Computed values

a single Cl adatom on Cu(110) | DFT-PBEsol (remark: the same calculation in r2SCAN+rVV10 missed its lab check on barriers) | hopping diffusion barrier in the easiest direction: 0.206 eV
single adatom of Ru on a one-layer-thick MoTe₂ sheet | DFT-PBEsol (remark: the same calculation in r2SCAN+rVV10 missed its lab check on barriers; the adatom is metastable, as it's lower once it enters or rearranges the surface) | hopping diffusion barrier in the easiest direction: 1.047 eV
one adsorbed V atom on the bare (110) surface of InP | rev-vdW-DF2 (remark: the same calculation in r2SCAN+rVV10 missed its lab check on barriers; the adatom is metastable, as it's lower once it enters or rearranges the surface; it may sink or react before it hops; it lies within the top layers, so is no ordinary adatom; functionals disagree on its spin) | hopping diffusion barrier in the easiest direction: 1.477 eV
a single F adatom on bare wurtzite ZnO(10-10) | r2SCAN+rVV10 (remark: this method missed its lab check on barriers; may depend on the cell and k-mesh) | hopping diffusion barrier in the easiest direction: 0.398 eV | hopping diffusion barrier in the second easiest direction: 1.733 eV